DFT results

Task: estimate the r2SCAN result for an O atom (bonded to 3 Ga; 3.19 Å from the defect) at interstitial H (charge +1; as a hydroxyl; nearest metals Ga at 2.4 Å, Ga at 2.4 Å, Ga at 2.5 Å, Ga at 2.5 Å and Ga at 2.6 Å) in amorphous Ga$_2$O$_3$ (a-Ga$_2$O$_3$) (remark: such values missed their lab check; a learned potential made the glass).
Answer: ¹⁷O quadrupole coupling constant (C_Q) 5.02 MHz and asymmetry η$_Q$ of the quadrupole coupling tensor 0.79

Q: What does LAK on r2SCAN geometries give for an O atom (bonded to 1 In and 2 Ga; 2.20 Å from the defect) at interstitial H (charge -1; as a hydroxyl; nearest metals Ga at 2.3 Å, Ga at 2.6 Å, Zn at 2.6 Å, Ga at 2.7 Å and In at 2.9 Å) in amorphous In-Ga-Zn-O (In:Ga:Zn = 3:2:1) (remark: such values missed their lab check; a learned potential made the glass; it may ionize in a larger cell; metals trap two of the electrons, and in HSE06 such forms are almost never as stable as charge +1)?
A: The ¹⁷O quadrupole coupling constant (C_Q) is 3.25 MHz.

Q: What does LAK on r2SCAN geometries give for an O atom (bonded to 1 Ga and 3 Zn; 3.01 Å from the defect) at an O vacancy holding one H (charge +1; as H on metal; the missing O was bonded to 4 Zn; nearest metals Zn at 1.8 Å, Zn at 2.1 Å, Zn at 2.7 Å, Zn at 2.8 Å and Ga at 3.5 Å) in amorphous In-Ga-Zn oxide (In:Ga:Zn = 1:3:6) (remark: such values missed their lab check; a learned potential made the glass)?
A: The ¹⁷O quadrupole coupling constant (C_Q) is 4.00 MHz.

Q: What does r2SCAN give for an O atom (bonded to 2 Ga and 1 Zn; 3.79 Å from the defect) at an O vacancy with one H 2.4 Å away (charge -1; as H on metal; the missing O was bonded to 3 Ga; the metals nearest to the vacant site are Ga at 1.5 Å, Ga at 1.7 Å, Ga at 2.1 Å, Ga at 3.1 Å and Zn at 3.4 Å) in amorphous gallium-zinc oxide (5:1 Ga:Zn) (remark: such values missed their lab check; a learned potential made the glass; metals trap two of the electrons)?
A: The ¹⁷O quadrupole coupling constant (C_Q) is 5.90 MHz and the asymmetry η$_Q$ of the quadrupole coupling tensor is 0.53.

Task: estimate the LAK on r2SCAN geometries result for an O atom (bonded to 2 In, 1 Ga and 1 Zn; 2.68 Å from the defect) at an O vacancy (charge 0; the missing O was bonded to 1 In and 2 Ga; nearest metals In at 1.2 Å, Ga at 1.6 Å, Ga at 3.2 Å, Ga at 3.3 Å and Ga at 3.4 Å) in amorphous In-Ga-Zn-O (In:Ga:Zn = 1:4:1) (remark: such values missed their lab check; a learned potential made the glass; includes a lasting rearrangement of the glass).
Answer: ¹⁷O quadrupole coupling constant (C_Q) -2.71 MHz

Task: estimate the LAK on r2SCAN geometries result for an O atom (bonded to 2 In and 1 Ga; to 2 In, 1 Ga and 1 Zn without the defect; 1.91 Å from the defect) at an O vacancy (charge +2; the missing O was bonded to 2 In and 2 Ga; nearest metals In at 2.2 Å, Ga at 2.3 Å, Ga at 2.4 Å, In at 2.7 Å and Ga at 3.3 Å) in amorphous InGaZnO$_4$ (a-InGaZnO$_4$) (remark: such values missed their lab check; a learned potential made the glass).
Answer: ¹⁷O quadrupole coupling constant (C_Q) 3.54 MHz

Task: estimate the r2SCAN result for an O atom (bonded to 2 In and 1 Zn; 2.83 Å from the defect) at an O vacancy (charge +2; the missing O was bonded to 3 In and 1 Zn; nearest metals In at 2.3 Å, In at 2.3 Å, In at 2.6 Å, Zn at 2.7 Å and In at 3.3 Å) in amorphous indium-zinc oxide (2:1 In:Zn) (remark: such values missed their lab check; a learned potential made the glass; includes a lasting rearrangement of the glass).
Answer: ¹⁷O quadrupole coupling constant (C_Q) 4.07 MHz and asymmetry η$_Q$ of the quadrupole coupling tensor 0.17

Q: What does LAK on r2SCAN geometries give for an O atom (bonded to 2 In and 1 Zn; to 3 In and 1 Zn without the defect; 2.69 Å from the defect) at an O vacancy holding one H (charge +1; as H on metal; the missing O was bonded to 2 In and 1 Ga; nearest metals Ga at 1.8 Å, In at 2.5 Å, In at 2.5 Å, Zn at 3.2 Å and In at 3.6 Å) in amorphous In-Ga-Zn-O (In:Ga:Zn = 5:1:6) (remark: such values missed their lab check; a learned potential made the glass)?
A: The ¹⁷O quadrupole coupling constant (C_Q) is 4.84 MHz.

Task: estimate the r2SCAN result for an O atom (bonded to 2 In and 1 Zn at 1.97 to 2.11 Å) in amorphous In-Ga-Zn-O (In:Ga:Zn = 2:3:1) (defect-free, melt-quenched sample 7) (remark: such values missed their lab check; a learned potential made the glass).
Answer: ¹⁷O quadrupole coupling constant (C_Q) 3.71 MHz and asymmetry η$_Q$ of the quadrupole coupling tensor 0.76

Q: What does r2SCAN give for an O atom (bonded to 1 Ga and 2 Zn; 2.01 Å from the defect) at interstitial H (charge +1; as a hydroxyl; nearest metals Ga at 2.4 Å, Zn at 2.5 Å, Zn at 2.6 Å, Zn at 2.8 Å and Ga at 2.9 Å) in amorphous gallium-zinc oxide (1:2 Ga:Zn) (remark: such values missed their lab check; a learned potential made the glass; includes a lasting rearrangement of the glass)?
A: The ¹⁷O quadrupole coupling constant (C_Q) is 4.13 MHz and the asymmetry η$_Q$ of the quadrupole coupling tensor is 0.46.

Q: What does r2SCAN give for an O atom (bonded to 1 In, 1 Ga and 1 Zn; 3.57 Å from the defect) at an O vacancy (charge +2; the missing O was bonded to 1 In and 2 Zn; nearest metals Zn at 1.9 Å, Zn at 2.2 Å, Zn at 2.6 Å, In at 3.0 Å and In at 3.4 Å) in amorphous In-Ga-Zn-O (In:Ga:Zn = 1:1:4) (remark: such values missed their lab check; a learned potential made the glass)?
A: The ¹⁷O quadrupole coupling constant (C_Q) is 4.09 MHz and the asymmetry η$_Q$ of the quadrupole coupling tensor is 0.31.

Q: What does LAK on r2SCAN geometries give for an O atom (bonded to 1 Ga and 3 Zn; 2.82 Å from the defect) at an O vacancy (charge 0; the missing O was bonded to 2 Ga and 1 Zn; nearest metals Zn at 1.5 Å, Ga at 1.6 Å, Ga at 2.5 Å, Zn at 3.0 Å and Ga at 3.3 Å) in amorphous Ga-Zn oxide (Ga:Zn = 1:1) (remark: such values missed their lab check; a learned potential made the glass; the sign means little, as η is near 1)?
A: The ¹⁷O quadrupole coupling constant (C_Q) is -1.30 MHz.